{"formula": "Cu(acac) adsorbed on Al-terminated θ-CuAl2(001) precovered with 10.9 O per nm²", "case": "1.83 nm² cell, acac: acetylacetonate", "xc": "RPBE//rev-vdW-DF2", "remark": "the same calculation in rev-vdW-DF2 missed its lab check on clean surfaces; the surface itself rearranges; a bond is so stretched that an adsorbate may be little more than its pieces; the layer rearranges into a higher form than its reference, and a lower one may exist; an adsorbed state may be short-lived; the layer has a lower arrangement that the search missed", "formation energy relative to Cu(s), CH4(g), H2O(g) and H2(g) [eV]": 6.05}
{"formula": "fluorinated ZnO(10-10) (wurtzite, rearranged, with F) + 6.0 adsorbed HF per nm²", "case": "1.34 nm² cell", "xc": "HSE06//r2SCAN+rVV10", "remark": "a rebuilt layer, which a real surface needn't reach", "E_vac(modified) − E_vac(unmodified), each relative to the potential deep in the slab [eV]": -0.39}
{"formula": "ZrPt", "sg": "Cmcm", "case": "r2SCAN structure, axes a < c < b", "xc": "r2SCAN with spin–orbit coupling", "remark": "the lattice has imaginary phonons at 295 K in one or more functionals", "mean Fermi velocity vF [×10⁵ m/s]": 5.33}
{"formula": "the gas-phase dissociative electron attachment e⁻ + NiClBr → NiBr⁻ + Cl", "xc": "r2SCAN-D4//ωB97X-D3(BJ)", "remark": "not checked against measurements; a ground state's spin is unsure", "thermodynamic energy threshold E_thr at 0 K [eV]": 2.57}
{"formula": "In2O3 (Ia-3) with Y on 6.25% of the In sites (1.9×10²¹ cm⁻³)", "case": "periodic array of neutral dopants, site beside 6 O, at the undoped r2SCAN lattice, site symmetry 2, no spin-orbit coupling", "xc": "TASK on r2SCAN geometries", "remark": "not checked against measurements; another form is close in energy, and other methods may prefer it", "number of free carriers per dopant atom in the host bands": 0.00}
{"formula": "pristine Ru(0001)", "case": "reaction HfI4 → HfI3* + I* at a full inhibitor layer of (dimethylamino)trimethylsilane (bound by SiMe3(NMe2) → SiC5H14N* + ½ H2; 1.9 per nm²), 1.57 nm² cell, gas at 10 Pa", "xc": "transition-state theory on optB88-vdW//r2SCAN+rVV10", "remark": "not checked against measurements; from a constrained structure, not a true saddle; the inhibitors move aside, over an unknown barrier; the top may be a constrained point on the way into the layer; with estimated vibrations", "log10(k/s⁻¹) from the adsorbed state at 250 °C": 12.4, "lg of the reactive collision probability at the surface at 250 °C": -1.3}
{"formula": "wurtzite-type GaN with calcium substituted on 12.5% and zirconium on 12.5% of the cation sites", "case": "stress-free, one quasi-random Ga36Ca6Zr6N48 cell", "xc": "DFT (LDA)", "remark": "not checked against measurements", "a-axis length [Å]": 3.287, "c lattice parameter [Å]": 5.202}
{"formula": "Hf(NEtMe)4 adsorbed on bare Pt(111)", "case": "coverage 0.60 per nm², intact", "xc": "r2SCAN+rVV10", "E_def,surf [eV]": 0.27, "distortion energy of the adsorbate, E_dist,ads [eV]": 3.27, "adsorbate-surface interaction energy relative to the deformed fragments [eV]": -7.88, "non-local dispersion part of the adsorption energy [eV]": -1.63}
{"formula": "solid Co(C6H10O)(C5H5) (C6H10O has SMILES C=CCOCC=C)", "case": "molecular crystal, space group P21/c, 4 formula units per primitive cell", "xc": "r2SCAN-D4//rev-vdW-DF2", "remark": "the same calculation in rev-vdW-DF2 missed its lab check on differences between like compounds", "static sublimation energy without vibrational contributions [kJ mol⁻¹]": 93.2, "subl. enthalpy (298 K, ΔE_static − 2RT approximation) [kJ mol⁻¹]": 88.3, "D4 dispersion correction to the static sublimation energy [kJ mol⁻¹]": 54.7}
{"formula": "gas-phase dissociative ionization e⁻ + In(NMe2) → In⁺ + NMe2 + 2 e⁻", "xc": "B2GP-PLYP-D3(BJ)//ωB97X-D3(BJ)", "remark": "not checked against measurements", "thermodynamic energy threshold E_thr at 0 K [eV]": 8.29}
{"formula": "amorphous InGaZnO4 (cooled at 3 K/ps)", "case": "O atom (bonded to 2 In and 2 Zn at 2.02 to 2.20 Å), defect-free, quenched sample 3", "xc": "r2SCAN with semicore states", "remark": "such values missed their lab check; a learned potential made the glass", "¹⁷O quadrupolar coupling constant C_Q [MHz]": 1.44}
{"formula": "an adatom of In on free-standing monolayer 2H-MoSe2", "xc": "DFT-HSE06", "remark": "not checked against measurements", "binding energy of the free neutral atom to the sheet (positive if bound) [eV]": 0.95}
{"formula": "bare TiN(100)", "case": "reaction MoO2Cl2 → MoO2Cl* + Cl* at a full inhibitor layer of butyltrihydroxysilane (bound by Si(nBu)(OH)3 → SiC4H11O3* + ½ H2; 5.6 per nm²), 1.78 nm² cell, gas at 10 Pa", "xc": "transition-state theory on r2SCAN+rVV10", "remark": "not checked against measurements; from a constrained structure, not a true saddle; its electronic state is in doubt; with estimated vibrations", "log10(A / s⁻¹) for the reaction from the adsorbed state at 400 °C": 10.5, "log10(k/s⁻¹) from the adsorbed state at 400 °C": -30.3}
{"formula": "alpha-quartz SiO2", "sg": "P3221", "case": "P on Si's site next to interstitial O, charge -1, atom: P with 5 O at 1.58 to 1.69 Å and 1 Si at 2.61 Å, part of the defect", "xc": "PBEsol ΔSCF on r2SCAN geometries", "remark": "such values missed their lab check, which had only other elements", "ΔEB(P 2p) relative to P_Si (q = +1) [eV]": -3.30}
{"formula": "polar orthorhombic Hf0.5Zr0.5O2 (space group 29) with cation-site Ga at 6.25% and compensating O vacancies on 1.56% of the O sublattice", "case": "(111) film at -1% biaxial strain, one quasi-random Hf15Zr15Ga2O63 cell, single domain, axis 1 the long one and 3 along the polarization as counted from fluorite", "xc": "r2SCAN+rVV10", "remark": "not checked against measurements", "elastic modulus C11 [GPa]": 362, "elastic modulus C22 [GPa]": 402, "elastic modulus C33 [GPa]": 404, "elastic modulus C23 [GPa]": 136, "elastic modulus C13 [GPa]": 115, "elastic modulus C12 [GPa]": 145}
{"formula": "Au", "sg": "Fm-3m", "case": "Bi replacing Au at the peak of the γ-surface path for a 1/6[11-2] displacement on (111)", "xc": "DFT-r2SCAN", "QTAIM charge of Bi in the site adjacent to the fault plane [e]": 0.80, "nearest-neighbor distance of Bi on the site nearest the fault plane [Å]": 2.946, "net atomic charge of Bi from Bader analysis, far from the fault [e]": 0.81, "dNN(Bi) far from the fault [Å]": 2.984, "relaxation volume at a bulk-like site far from the fault plane [Å^3]": 11.4}
{"formula": "reaction MoOCl4(g) + 2 NH3(g) → Mo(s) + N2(g) + 4 HCl(g) + H2O(g)", "xc": "ωB97M-V with measured sublimation enthalpies", "remark": "this method missed its lab check", "reaction enthalpy at 298 K [eV]": -0.10}
{"formula": "NiSi2", "case": "A step (close-packed, with a square microfacet) on the (111) surface, fluorite structure, unreconstructed, terrace ending in a whole Si-Ni-Si layer, one layer high, from the vicinal (223) surface with terraces 15.4 Å wide, third lowest-energy edge termination in PBEsol at midway chemical potentials, whose least coordinated atom is Ni with 4 neighbours, with 1 fewer Si atom per period than the crystal and its terraces would have", "xc": "LDA on rescaled PBEsol geometries", "remark": "the same calculation in r2SCAN+rVV10 missed its lab check", "step energy per repeat unit at the midpoint of the pure-element chemical potential limits [meV]": 1131, "step energy per unit length at chemical potentials midway between the pure-element limits [meV/Å]": 298.2, "formation energy per step period at the chemical potential of elemental nickel [meV]": 786, "formation energy per step period at the chemical potential of elemental silicon [meV]": 1476}
{"formula": "TiSi2", "sg": "Fddd", "case": "N interstitial defect (N_i), most stable site, N next to 2 Si and 1 Ti, N taken from N2 gas", "xc": "PBEsol on rescaled r2SCAN geometries", "remark": "not checked against measurements", "solution energy E_sol excluding zero-point energy [eV]": 0.49, "heat of solution with the ZPE correction calculated in r2SCAN [eV]": 0.53}
{"formula": "unsupported 6-cation-layer (001) slab cleaved from ferroelectric o-HfO2 (Pca21)", "case": "polar axis c, with 2 H2O taken up on each face and 1 × (H⁺ taken off on the positive face and H⁺ added on the negative face) per 26 Å² cell", "xc": "HSE06 on r2SCAN+rVV10 geometries", "remark": "not checked against measurements; sensitive to the arrangement of H", "vacuum level offset ΔE_vac (positive polar face minus negative polar face) [eV]": 0.88}
{"formula": "the reaction MoF5* + Si* → MoF4* + SiF* on Si-terminated tetragonal MoSi2(112)", "xc": "harmonic transition-state theory on r2SCAN+rVV10//rev-vdW-DF2", "remark": "the same calculation in rev-vdW-DF2 missed its lab check on barriers; further bonds break past the saddle", "200 °C forward rate constant per site at unit coverages, log10(k/s⁻¹)": 3.0, "300 °C forward rate constant per site at unit coverages, log10(k/s⁻¹)": 4.8, "400 °C forward rate constant per site at unit coverages, log10(k/s⁻¹)": 6.1}
{"formula": "the reaction Rh(CH2CHCH2)* → Rh* + CH2CHCH2* on Rh(111) precovered with 11.9 O per nm²", "case": "1.01 nm² cell", "xc": "r2SCAN+rVV10//rev-vdW-DF2", "remark": "the same calculation in rev-vdW-DF2 missed its lab check on clean surfaces' barriers; the layer rearranges into a higher form than its reference, and a lower one may exist; the barrier may be too high, as the path starts above the reactants' lowest state; the slab's lower magnetic state isn't used", "reaction barrier measured from the adsorbed reactant [eV]": 2.61, "reverse reaction barrier with respect to separately adsorbed products [eV]": 1.90}
{"formula": "a-Al2O3 with an OH site density of 7.2 sites/nm²", "case": "reaction O-H* + MoO2Br2 → O-MoO2Br* + HBr at a full inhibitor layer of (dimethylamino)trimethylsilane (bound by SiMe3(NMe2) + H* → SiC3H9* + C2H7N; 2.7 per nm²), less one molecule per cell,, 1.11 nm² cell, gas at 10 Pa", "xc": "transition-state theory on rev-vdW-DF2//r2SCAN+rVV10", "remark": "not checked against measurements; one patch of a glass that a learned potential made; the slab has a lower form; with estimated vibrations", "Arrhenius activation energy for reaction from the adsorbed state (400 °C) [eV]": 0.64, "log10(k/s⁻¹) from the adsorbed state at 400 °C": 8.5, "base-10 logarithm of the reverse rate coefficient in s⁻¹ at 400 °C": 12.3, "Arrhenius activation energy for desorption of the gaseous product at 400 °C [eV]": 0.25, "log10 k_des (k_des in s⁻¹) for the gaseous product at 400 °C": 12.9, "lg of the reactive collision probability at the surface at 400 °C": -0.3}
{"formula": "MgF2(110)", "case": "reaction Mg* + 2 F* + 2 HNMe2(g) → Mg vacancy + Mg(NMe2)2(g) + 2 HF(g) at a top Mg atom (originally bonded to 5 F), 1.58 nm² cell", "xc": "ωB97M-V//r2SCAN+rVV10", "remark": "r2SCAN+rVV10 missed its lab check on which materials etch", "energy change of the overall reaction per etched atom [eV]": 8.83}
{"formula": "pristine W(110)", "case": "reaction AlCl3 → AlCl2* + Cl*, 1.13 nm² cell, gas at 10 Pa", "xc": "transition-state theory on r2SCAN+rVV10", "remark": "this method missed its lab check on sticking probabilities; an upper limit; no saddle was found", "log10 of the net rate per site in s⁻¹ at 150 °C, for this reaction in the absence of competing ones": 4.3, "log10 of the net rate per site in s⁻¹ at 250 °C, for this reaction in the absence of competing ones": 4.3, "log10 of the net rate per site in s⁻¹ at 350 °C, for this reaction in the absence of competing ones": 4.3, "log10 of the net rate per site in s⁻¹ at 450 °C, for this reaction in the absence of competing ones": 4.2}
{"formula": "amorphous In-Ga-O with In:Ga = 3:1", "case": "In atom (neighbours O at 2.05, 2.13, 2.13, 2.22 and 2.29 Å; nearest metal Ga at 3.27 Å; 2.25 Å from the defect) at an O vacancy (charge +1; the missing O was bonded to 4 In; nearest metals In at 2.2 Å, In at 2.3 Å, In at 2.3 Å, In at 2.4 Å and In at 3.6 Å)", "xc": "HSE06 on r2SCAN geometries", "remark": "a learned potential made the glass; it may ionize in a larger cell; this form is never the stable one in HSE06", "local s spin magnetization inside the PAW sphere [electrons]": 0.021, "α minus β p-electron population in the atom's PAW sphere [electrons]": 0.014, "nd↑ − nd↓ in the atom's PAW sphere [electrons]": 0.006}
{"formula": "amorphous Ga-Zn-O with Ga:Zn = 1:1", "case": "Ga atom (bonded to 4 O; 2.86 Å from the defect) at an O vacancy holding two H (charge +2; as one H on metal and a hydroxyl; the missing O was bonded to 2 Ga and 2 Zn; nearest metals Ga at 1.8 Å, Zn at 2.6 Å, Zn at 2.9 Å, Ga at 3.0 Å and Zn at 3.1 Å)", "xc": "DFT-r2SCAN", "remark": "not checked against measurements; a learned potential made the glass; without the cell's charged background, about 0.2 eV higher per unit of positive charge; with the core hole its sign may differ", "initial-state gallium 1s core-electron binding energy minus its mean value in the film without defects [eV]": -0.10, "initial-state gallium 1s core-electron binding energy minus that of the same atom without the defect [eV]": 0.10}
{"formula": "hydroxylated monoclinic ZrO2(-111), with 4.5 bridging OH per nm², carrying the product of O-H* + Ru(EtCp)2 → O-Ru(EtCp)* + EtCpH", "case": "reaction Ru(EtCp)* + H2 → RuH* + EtCpH, 1.33 nm² cell, gas at 10 Pa", "xc": "transition-state theory on r2SCAN+rVV10", "remark": "not checked against measurements; a lower path may exist; the precursor's own reaction is doubtful; the product can fall back, so it assumes a further step that takes 1 s", "log10 of the net rate per site in s⁻¹ at 150 °C, for this reaction in the absence of competing ones": -11.3, "log10 of the net rate per site in s⁻¹ at 250 °C, for this reaction in the absence of competing ones": -10.2, "log10 of the net rate per site in s⁻¹ at 350 °C, for this reaction in the absence of competing ones": -10.3, "log10 of the net rate per site in s⁻¹ at 450 °C, for this reaction in the absence of competing ones": -10.3}
{"formula": "formation of the NH2⁻ fragment ion from gas-phase ZrF3(NH2)⁻ by neutral loss of ZrF3", "xc": "ωB97M-V//ωB97X-D3(BJ)", "remark": "not checked against measurements", "energy of dissociation at 0 K [eV]": 3.91}
{"formula": "NH2/NH-terminated amorphous Si3N4 (4.3 NH2/nm², 4.3 NH/nm²)", "case": "dicarbonyl(cyclopentadienyl)(ethyl)ruthenium adsorbed on a full inhibitor layer of acetylacetone (enol) (bound by Hacac + NH2* → C5H7O2* + NH3; 3.4 per nm²), less one molecule per cell,, 1.16 nm² cell, gas at 10 Pa", "xc": "transition-state theory on rev-vdW-DF2//r2SCAN+rVV10", "remark": "not checked against measurements; one patch of a glass that a learned potential made; the slab has a lower form; with estimated vibrations", "lg θeq for molecular adsorption at 250 °C, with no reactions considered": -7.3}
{"formula": "interstitial Se inside the layer in free-standing monolayer MoSSe (Janus 2H)", "xc": "r2SCAN+rVV10", "remark": "the same atoms are lower as another defect; such values missed their lab check", "acceptor ionization energy (-1/0) [eV]": 1.92, "E_CBM - E(-1/0) [eV]": -0.25, "ε(0/-1) vs. vacuum [eV]": -3.96}
{"formula": "amorphous Ga-Zn-O with Ga:Zn = 2:1", "case": "O atom (bonded to 3 Ga at 1.86 to 1.92 Å) (the 2nd highest in coupling of 3 such), defect-free, quenched sample 1", "xc": "HSE06 on r2SCAN geometries", "remark": "such values missed their lab check; a learned potential made the glass", "¹⁷O quadrupolar coupling constant C_Q [MHz]": 6.33}